Calculated properties

- monoclinic Ra$_{3}$Sc$_{2}$O$_{6}$ (Pc, No. 7): r2SCAN meta-GGA magnetic moment per atom 0.00 Bohr magnetons per atom
- FeOCl-type zirconium chloronitride: vdW-DF-cx magnetic moment per atom 0.00 Bohr magnetons per atom
- trigonal Na$_{2}$SrO$_{2}$ (P-3m1, No. 164): r2SCAN meta-GGA magnetic moment per atom 0.00 Bohr magnetons per atom
- Li3AgO2 (Ibam): r2SCAN meta-GGA magnetic moment per atom 0.00 Bohr magnetons per atom
- B2 HfPt (Pm-3m): r2SCAN meta-GGA magnetic moment per atom 0.00 Bohr magnetons per atom
- rhombohedral Ba$_{3}$Ta$_{2}$O$_{8}$ (R-3m, No. 166): r2SCAN meta-GGA magnetic moment per atom 0.00 Bohr magnetons per atom
- ZrNF (P21/c): HSE06+D3 magnetic moment per atom 0.00 Bohr magnetons per atom
- trigonal tungstic oxide (WO$_{3}$) (P31m, No. 157): r2SCAN meta-GGA magnetic moment per atom 0.00 Bohr magnetons per atom
- hexagonal GdIrSn (P-62m, No. 189): r2SCAN meta-GGA magnetic moment per atom 2.43 Bohr magnetons per atom
- cubic ZnSnF$_{4}$ (P2$_{1}$3, No. 198): r2SCAN meta-GGA magnetic moment per atom 0.00 Bohr magnetons per atom
- monoclinic BaB$_{2}$O$_{3}$(OH)$_{2}$ (P2/c, No. 13): r2SCAN meta-GGA magnetic moment per atom 0.00 Bohr magnetons per atom
- Th2O2Te (I4/mmm): r2SCAN meta-GGA magnetic moment per atom 0.06 Bohr magnetons per atom
- monoclinic NaBa$_{2}$VO$_{5}$ (Cc, No. 9): r2SCAN meta-GGA magnetic moment per atom 0.00 Bohr magnetons per atom
- AcRh2Ge2 (I4/mmm): r2SCAN meta-GGA magnetic moment per atom 0.00 Bohr magnetons per atom
- trigonal Pt$_{2}$In$_{3}$ (P-3m1, No. 164): r2SCAN+rVV10 magnetic moment per atom 0.00 Bohr magnetons per atom
- rhombohedral La$_{2}$ON (R-3m, No. 166): r2SCAN meta-GGA magnetic moment per atom 0.00 Bohr magnetons per atom
- A15 Nb$_{3}$Ir: r2SCAN meta-GGA magnetic moment per atom 0.00 Bohr magnetons per atom
- W2AlB4 (Immm): r2SCAN meta-GGA magnetic moment per atom 0.00 Bohr magnetons per atom
- cubic ordered Rb$_{0.5}$K$_{0.5}$I (Fm-3m, No. 225): r2SCAN+rVV10 magnetic moment per atom 0.00 Bohr magnetons per atom
- cubic Na$_{16}$WMo$_{7}$O$_{32}$ (P-43m, No. 215): r2SCAN meta-GGA magnetic moment per atom 0.00 Bohr magnetons per atom
- tetragonal MgCoNiSi$_{2}$ (P4/nmm, No. 129): DFT (PBEsol) magnetic moment per atom 0.00 Bohr magnetons per atom
- orthorhombic AcIr (Cmcm, No. 63): DFT (PBE) magnetic moment per atom 0.00 Bohr magnetons per atom
- monoclinic lithium zinc orthosilicate (Li$_{2}$ZnSiO$_{4}$) (Pc, No. 7): r2SCAN meta-GGA magnetic moment per atom 0.00 Bohr magnetons per atom
- alpha-sodamide (Fddd, No. 70): r2SCAN meta-GGA magnetic moment per atom 0.00 Bohr magnetons per atom
- calcite calcium carbonate (R-3c, No. 167): r2SCAN meta-GGA magnetic moment per atom 0.00 Bohr magnetons per atom
- orthorhombic MgCdSi$_{2}$Se$_{6}$ (C222, No. 21): r2SCAN meta-GGA magnetic moment per atom 0.00 Bohr magnetons per atom
- orthorhombic LiZn$_{5}$SiP$_{9}$ (Pnma, No. 62): r2SCAN meta-GGA magnetic moment per atom 0.00 Bohr magnetons per atom
- CsSrNi4As4 (P4/mmm): DFT (PBE) magnetic moment per atom 0.00 Bohr magnetons per atom
- Mg2Rh2PdSn4 (I-4m2): r2SCAN meta-GGA magnetic moment per atom 0.00 Bohr magnetons per atom
- orthorhombic Pr$_{2}$Y$_{2}$O$_{4}$S$_{3}$ (Amm2, No. 38): r2SCAN meta-GGA (remark: 4f moments left out) magnetic moment per atom 0.00 Bohr magnetons per atom
- trigonal EuMg$_{2}$N$_{2}$ (P-3m1, No. 164): r2SCAN meta-GGA (remark: the magnetic order is undecided) magnetic moment per atom 1.40 Bohr magnetons per atom
- TiIrPt2 (P4/nmm): r2SCAN meta-GGA magnetic moment per atom 0.00 Bohr magnetons per atom